DFT results

Li$_{2}$GeBr$_{4}$ (No. 43) was studied in r2SCAN+SOC, where its energy separation of the spin-split valence bands equals 11 meV and its conduction-band spin splitting equals 78 meV.
RbGeCl$_{5}$ (No. 44) was studied in r2SCAN+SOC, where its energy separation of the spin-split valence bands equals 0.00 meV and its conduction-band spin splitting equals 0.00 meV.
RbK4CuAs2 (P63/mmc) was studied in r2SCAN+SOC, where its energy separation of the spin-split valence bands equals 0.00 meV, its k-linear spin-splitting coefficient of the valence band equals 0.00 eV Å, its conduction-band spin splitting equals 0.00 meV and its spin-splitting parameter α of the conduction band equals 0.00 eV Å.
Cs$_{4}$Au$_{2}$BiAs (No. 38) was studied in r2SCAN+SOC, where its energy separation of the spin-split valence bands equals 8 meV, its k-linear spin-splitting coefficient of the valence band equals 0.18 eV Å, its conduction-band spin splitting equals 7 meV and its spin-splitting parameter α of the conduction band equals 0.20 eV Å.
Within r2SCAN+SOC, GaPSe$_{4}$ (No. 112) is found to have an energy separation of the spin-split valence bands of 0.00 meV and a conduction-band spin splitting of 0.00 meV.
CaAl$_{2}$GeO$_{6}$ (No. 148) was studied in r2SCAN+SOC, where its energy separation of the spin-split valence bands equals 0.00 meV, its k-linear spin-splitting coefficient of the valence band equals 0.00 eV Å, its conduction-band spin splitting equals 0.00 meV and its spin-splitting parameter α of the conduction band equals 0.00 eV Å.
Within r2SCAN+SOC, Rb2SiBrCl5 (I4mm) is found to have an energy separation of the spin-split valence bands of 0.00 meV and a conduction-band spin splitting of 0.00 meV.
LiBSe$_{2}$ (No. 122) was studied in r2SCAN+SOC, where its energy separation of the spin-split valence bands equals 11 meV, its k-linear spin-splitting coefficient of the valence band equals 0.31 eV Å and its conduction-band spin splitting equals 0.00 meV.
Within r2SCAN+SOC, CaYAgTe$_{2}$S (No. 63) is found to have an energy separation of the spin-split valence bands of 0.00 meV, a k-linear spin-splitting coefficient of the valence band of 0.00 eV Å, a conduction-band spin splitting of 0.00 meV and a spin-splitting parameter α of the conduction band of 0.00 eV Å.
Within r2SCAN+SOC, Rb$_{3}$BiCd$_{2}$O$_{6}$ (No. 12) is found to have an energy separation of the spin-split valence bands of 0.00 meV, a k-linear spin-splitting coefficient of the valence band of 0.00 eV Å, a conduction-band spin splitting of 0.00 meV and a spin-splitting parameter α of the conduction band of 0.00 eV Å.
NaS$_{2}$ (No. 122) was studied in r2SCAN+SOC, where its energy separation of the spin-split valence bands equals 0.00 meV and its conduction-band spin splitting equals 2 meV.
Al$_{2}$Si$_{4}$O$_{10}$(O$_{2}$) (No. 2) was studied in r2SCAN+SOC, where its energy separation of the spin-split valence bands equals 0.00 meV, its k-linear spin-splitting coefficient of the valence band equals 0.00 eV Å, its conduction-band spin splitting equals 0.00 meV and its spin-splitting parameter α of the conduction band equals 0.00 eV Å.
Within r2SCAN+SOC, Ta2CoIrGe2 (Pm) is found to have an energy separation of the spin-split valence bands of 3 meV, a conduction-band spin splitting of 12 meV and a spin-splitting parameter α of the conduction band of 0.22 eV Å.
FrIF$_{4}$ (No. 140) was studied in r2SCAN+SOC, where its energy separation of the spin-split valence bands equals 0.00 meV, its k-linear spin-splitting coefficient of the valence band equals 0.00 eV Å, its conduction-band spin splitting equals 0.00 meV and its spin-splitting parameter α of the conduction band equals 0.00 eV Å.
Within r2SCAN+SOC, C15H12F2N4O (P-1) is found to have an energy separation of the spin-split valence bands of 0.00 meV, a k-linear spin-splitting coefficient of the valence band of 0.00 eV Å, a conduction-band spin splitting of 0.00 meV and a spin-splitting parameter α of the conduction band of 0.00 eV Å.
Within r2SCAN+SOC, NaTlO$_{2}$ (No. 166) is found to have an energy separation of the spin-split valence bands of 0.00 meV, a k-linear spin-splitting coefficient of the valence band of 0.00 eV Å, a conduction-band spin splitting of 0.00 meV and a spin-splitting parameter α of the conduction band of 0.00 eV Å.